First-principles data

Task: estimate the GW (G0W0 from PBEsol) result for CsBrF₆ (R3̄) (uniaxial strain ε = -0.75% along [0001]).
Answer: computed band gap 7.08 eV